Task: estimate the LAK on r2SCAN geometries result for an In atom (bonded to 5 O at 2.08 to 2.34 Å) in amorphous In-Zn oxide (In:Zn = 5:1) (defect-free, quenched sample 6) (remark: such values missed their lab check, which had only other elements; a learned potential made the glass).
Answer: ¹¹⁵In quadrupole coupling C_Q (eQV_zz/h) 144 MHz

Task: estimate the PBEsol result for H diffusion along the coincidence interface of Mo(110) with bcc Ta(110) (coincidence lattice with 9:8 surface cells, θ = 19.5°, ε(Ta) = 1.1%, 1.1%) (remark: the same calculation in r2SCAN missed its lab check; an idealized interface; the defect probably lies lower away from the interface; an atom of the conductor has entered the other material).
Answer: relative energy of interstitial H, referenced to the most stable H state there 0.00 eV

Task: estimate the PBEsol on r2SCAN geometries result for an Ir atom occupying an Ta site in amorphous Ru50Ta50 (site-averaged) (remark: not checked against measurements; a learned potential made the glass; only 1 site gave a value; sites were chosen for an easy hop of the host's atom).
Answer: vacancy-mediated migration barrier into an adjacent Ta vacancy 1.43 eV

Q: What does HSE06 give for substitutional Ru on the Ba site in rhombohedral barium titanate (chemical potentials referenced to the elemental phases) (remark: not converged with the cell's size; a hybrid suits this metal reservoir poorly; not checked against measurements)?
A: The energy of formation for net charge -1 with the electron chemical potential at the VBM is 10.68 eV.

Q: What does r2SCAN with semicore states give for an O atom (bonded to 4 In and 1 Zn at 2.03 to 2.49 Å) in non-crystalline In–Ga–Zn oxide with [In]:[Ga]:[Zn] = 5:1:3 (defect-free, melt-quenched sample 6) (remark: such values missed their lab check; a learned potential made the glass)?
A: The ¹⁷O quadrupolar coupling constant C_Q is -2.13 MHz.

Q: What does HSE06 on r2SCAN geometries give for an In atom (bonded to 5 O; 2.75 Å from the defect) at an O vacancy with one H 2.4 Å away (charge -1; as H on metal; the missing O was bonded to 2 In, 1 Ga and 1 Zn; the metals nearest to the vacant site are In at 1.7 Å, Ga at 1.9 Å, Zn at 2.3 Å, In at 2.6 Å and Zn at 3.4 Å) in non-crystalline In–Ga–Zn oxide with [In]:[Ga]:[Zn] = 1:3:6 (remark: such values missed their lab check, which had only other elements; a learned potential made the glass; it may ionize in a larger cell; metals trap two of the electrons, and in HSE06 such forms are almost never as stable as charge +1)?
A: The ¹¹⁵In quadrupole coupling C_Q (eQV_zz/h) is 216 MHz.

Q: What does LDA give for a bilayer of MoSiGeN4 (N-Si-N-Mo-N-Ge-N from the bottom) on WSi2N4 in AbBcBbA BaAcAaB stacking (site letters run upward, cations lowercase and anions uppercase, layers constrained to equal in-plane lattice constants) (remark: not checked against measurements)?
A: The VBM relative to the vacuum level above is -5.809 eV and the E_CBM − E_vac (top side) is -4.498 eV.

Q: What does harmonic transition-state theory on RPBE//rev-vdW-DF2 give for RhCl3(ads) → RhCl2(ads) + Cl(ads) on RhSi(011) (MnP structure, b < a < c), Si termination, Si precoverage 12.6 nm⁻² (periodic surface cell of 1.58 square nanometres) (remark: the surface itself rearranges; the layer rearranges into a higher form than its reference, and a lower one may exist; the search may have missed a lower arrangement of the layer; only an estimate, as no saddle converged; may be too fast, as any rise to the separated fragments isn't counted)?
A: The base-10 logarithm of the reactive sticking coefficient at 300 °C is 0.0.

Task: estimate the PBEsol ΔSCF on r2SCAN+rVV10 geometries result for a Zr atom (bonded to 4 N, and to 2 O of the surface) of intact adsorbed Zr(NMe2)4 on bare monoclinic ZrO2(-111) (coverage 0.75 per nm²) (remark: its lab check passed, but had no case like this; at best metastable, as a reacted form is lower; less sure for a transition metal in a compound).
Answer: Zr 3d5/2 core-level shift with respect to the substrate line -1.07 eV

Q: What does PBEsol give for rutile TiO2 codoped with 1 Mg_Ti and 1 W_Ti per 16 f.u. (lowest-energy configuration found, zero stress, Fmm2, ideal rutile axes a ≤ b) (remark: not checked against measurements; functionals disagree on how polar it is; the cell is polar, so this may be a frozen ferroelectric's response; undoped rutile TiO2 comes out much too soft; includes local shifts around the defects)?
A: The P_ion (formal charges) is 3.1 μC/cm².

Q: What does r2SCAN give for a Ga atom (bonded to 5 O; to 4 O without the defect; 2.47 Å from the defect) at interstitial H (charge +1; as a hydroxyl; nearest metals Ga at 2.5 Å, Ga at 2.6 Å, In at 2.8 Å, Ga at 2.8 Å and In at 2.9 Å) in amorphous InGaO_x (In/Ga = 1/5) (remark: such values missed their lab check; a learned potential made the glass)?
A: The ⁷¹Ga QCC (C_Q) is -24.1 MHz and the asymmetry parameter η of the electric field gradient tensor is 0.19.

Task: estimate the r2SCAN+rVV10 result for a loss peak (mostly the O-H stretch of weakly hydrogen-bonded OH bonded to Si; the higher in wavenumber of 2 such) in the infrared difference spectrum (after less before, reacting groups only, field normal to the surface, 20 cm-1 line width) of the step O-H* + HfCp2Me2 → O-Hf(C5H5)2Me* + CH4 on α-cristobalite SiO2(101) surface with 4.9 single silanol groups per nm² (slab model with a cell area of 1.6 nm²) (remark: such values missed their lab check in r2SCAN+rVV10; the product may have lower forms).
Answer: harmonic wavenumber 3773 cm^-1